Computed values

methyl-terminated amorphous SiO₂ with residual OH (2.8 Si-CH₃ and 1.4 OH per nm²), a model of SiOCH, bis(N,N'-diisopropylacetamidinato)cobalt adsorbed on a full inhibitor layer of (dimethylamino)trimethylsilane (bound by SiMe3(NMe2) + H* → SiC3H9* + C2H7N; 0.7 per nm²), 1.45 nm² cell
functional: optB88-vdW//r2SCAN+rVV10
remark: not checked against measurements; one patch of a glass that a learned potential made; the slab may have a lower form
molecular ΔE_ads (negative for binding): -1.22 eV

a-HfO₂ slab with 6.7 surface OH per nm², diethylzinc adsorbed on a full inhibitor layer of (dimethylamino)trimethylsilane (bound by SiMe3(NMe2) + H* → SiC3H9* + C2H7N; 2.5 per nm²), 1.19 nm² cell
functional: HSE06-D3(BJ)//r2SCAN+rVV10
remark: not checked against measurements; one patch of a glass that a learned potential made
molecular ΔE_ads (negative for binding): -0.66 eV

clean (100)-oriented TiN surface, tricarbonyl(trimethylenemethane)ruthenium adsorbed on a full inhibitor layer of pinacolborane (bound by HBpin → HBpin*; 2.2 per nm²), less one molecule per cell,, 1.78 nm² cell
functional: r2SCAN+rVV10
remark: not checked against measurements; its electronic state is in doubt; the inhibitors move aside, over an unknown barrier
molecular ΔE_ads (negative for binding): -1.19 eV

clean W(110), MoCl5 adsorbed on a full inhibitor layer of phenylphosphonic acid (bound by PhPO3H2 → PC6H6O3* + ½ H2; 2.0 per nm²), 1.48 nm² cell
functional: rev-vdW-DF2//r2SCAN+rVV10
remark: not checked against measurements; the adsorbed precursor is ionized, so this holds only at about one per cell
molecular ΔE_ads (negative for binding): -2.24 eV

clean Ru(0001), tetrakis(dimethylamido)hafnium adsorbed on a full inhibitor layer of butylsilane (bound by SiH3(nBu) → SiC4H10* + H2; 6.3 per nm²), less one molecule per cell,, 1.57 nm² cell
functional: rev-vdW-DF2//r2SCAN+rVV10
remark: not checked against measurements; the reference layer relaxed to a lower form
molecular ΔE_ads (negative for binding): -0.55 eV

clean Cu(111), bis(ethylcyclopentadienyl)ruthenium adsorbed on a full inhibitor layer of 1,2,4-triazole (bound by triazole → C2H2N3* + ½ H2; 5.4 per nm²), less one molecule per cell,, 1.48 nm² cell
functional: rev-vdW-DF2//r2SCAN+rVV10
remark: not checked against measurements
molecular ΔE_ads (negative for binding): -0.67 eV